First-principles data

In4PAs3 [R3m, rhombohedral] by PET-OMat-S+D3(BJ) (machine-learned potential) -> stiffness matrix element C44 23.04 GPa, VRH Poisson's ratio 0.293, Vickers hardness HV from an empirical formula 4.013 GPa, longitudinal acoustic velocity (polycrystalline average) 4.129 km s⁻¹, S-wave velocity of the polycrystalline material 2.232 km s⁻¹, elastic-constant Debye temperature TD 244.8 K
Sc3Y2N5 [I4/mmm, tetragonal] by MACE-MPA-0 (machine-learned potential) -> stiffness matrix element C44 149.4 GPa
AuAg2In [P-6m2, hexagonal] by MACE-MPA-0 (machine-learned potential) -> stiffness matrix element C44 22.37 GPa, VRH Poisson's ratio 0.392, longitudinal acoustic velocity (polycrystalline average) 2.928 km s⁻¹, S-wave velocity of the polycrystalline material 1.235 km s⁻¹, elastic-constant Debye temperature TD 154.3 K
K5Sr2As3 [I4/mmm, tetragonal] by MACE-MPA-0 (machine-learned potential) -> stiffness matrix element C44 9.99 GPa, VRH Poisson's ratio 0.255, longitudinal acoustic velocity (polycrystalline average) 3.419 km s⁻¹, S-wave velocity of the polycrystalline material 1.960 km s⁻¹, elastic-constant Debye temperature TD 196.6 K